First-principles data

Formula; Space group; Case; Theory; Remark; Result
gallium arsenide; -; pair made of interstitial hydrogen and a tellurium-for-arsenic substitution, charge 0, C3v symmetry, local vibrational mode: the 2nd highest of 2, a bend or wag of H across its bond to Ga, 2-fold degenerate; r2SCAN; -; "deuterium isotopic shift Δν in the harmonic approximation (D substituted for the defect H) -215.7 cm^-1; H/D wavenumber ratio in the harmonic approximation on deuteration of the defect 1.406"
rhombohedral lanthanum aluminate; R-3c; pair made of interstitial hydrogen and interstitial hydrogen, charge +2, Ci symmetry, local vibrational mode: the 2nd highest of 5, shared by the defect's H and H; r2SCAN; -; "deuterium isotope shift of the vibrational frequency in the harmonic approximation (both defect H atoms replaced by D) -925.1 cm^-1; harmonic isotopic frequency ratio ω_H/ωD (D substituted at both H sites of the defect) 1.374"
wurtzite ZnO; P63mc; In on Zn's site next to N on O's site, charge 0, C3v symmetry, local vibrational mode: the 2nd highest of 2, 2-fold degenerate; r2SCAN; its lab check passed, but had no case like this; harmonic ¹⁴N → ¹⁵N isotope shift for the defect N atom -17.0 cm^-1
ferroelectric orthorhombic hafnium oxide; -; pair made of interstitial hydrogen and a tantalum-for-hafnium substitution, charge -2, C1 symmetry, local vibrational mode: the 2nd highest of 3; r2SCAN; -; "deuterium isotopic shift Δν in the harmonic approximation (D substituted for the defect H) -364.7 cm^-1; H/D wavenumber ratio in the harmonic approximation on deuteration of the defect 1.377"
indium phosphide; -; pair made of phosphorus on the indium site and a magnesium-for-indium substitution, charge +1, Cs symmetry, local vibrational mode: the 9th highest of 12 found about its light atoms, in a phonon gap; r2SCAN; "its lab check passed, but had no case like this; further local modes may be missing"; ²⁴Mg → ²⁶Mg isotope shift of the harmonic frequency (defect Mg atom substituted) -2.2 cm^-1
zinc-blende GaP; F-43m; N on P's site next to O on P's site, charge +1, Cs symmetry, local vibrational mode: the 3rd highest of 6, shared by the defect's N and O; r2SCAN; -; "harmonic ¹⁴N → ¹⁵N isotope shift for the defect N atom -7.4 cm^-1; ν_harm(¹⁸O) − ν_harm(¹⁶O) for isotopic substitution of the defect O -2.1 cm^-1"
Cu2O; Pn-3m; N on O's site next to interstitial H, charge 0, Cs symmetry, local vibrational mode: the 3rd highest of 5, a bend or wag of H across its bond to N; r2SCAN; the structure may be metastable in r2SCAN; harmonic ¹⁴N → ¹⁵N isotope shift for the defect N atom -8.7 cm^-1
wurtzite GaN; P63mc; B on Ga's site next to P on N's site, charge 0, Cs symmetry, local vibrational mode: the 4th highest of 7, mostly of atoms other than the defect's B, in a phonon gap; r2SCAN; its lab check passed, but had no case like this; change in harmonic wavenumber when the defect's boron-11 atom is replaced by boron-10 2.7 cm^-1
diamond cubic Si; Fd-3m; Sn on Si's site next to interstitial C, charge -1, Cs symmetry, local vibrational mode: the 2nd highest of 4 found about its light atoms; r2SCAN; the defect has a further local mode, which wasn't calculated; "Δω_harm (¹²C→¹³C at defect C) -25.1 cm^-1; change in harmonic wavenumber when one silicon-28 atom 1.76 Å from the defect's carbon is replaced by silicon-30 -5.2 cm^-1"
4H-silicon carbide; P6_3mc; pair made of an oxygen-for-carbon substitution and an oxygen-for-carbon substitution, 4H polytype, charge -1, C1 symmetry, local vibrational mode: the only one found about its light atoms, in a phonon gap; r2SCAN; its lab check passed, but had no case like this; "Δω_harm (¹⁶O → ¹⁸O at both defect O atoms) -13.5 cm^-1; ¹²C→¹³C isotope shift of the harmonic frequency at a nearby C atom -10.4 cm^-1"
2H-tungsten diselenide; P6_3/mmc; pair made of interstitial hydrogen and an oxygen-for-selenium substitution, 2H polytype, at the measured lattice, charge 0, C3v symmetry, local vibrational mode: the highest of 4, mainly a stretch of O-H; r2SCAN; a nearby empty level may soften the modes too much; "deuterium isotopic shift Δν in the harmonic approximation (D substituted for the defect H) -898.5 cm^-1; H/D wavenumber ratio in the harmonic approximation on deuteration of the defect 1.372; ν_harm(¹⁸O) − ν_harm(¹⁶O) for isotopic substitution of the defect O -11.2 cm^-1"